Calculated properties

- titanium palladium antimonide Ti3Pd4Sb4 (No. 121): r2SCAN n (E ⊥ c) 4.511, refractive index for light polarized along the c axis 4.468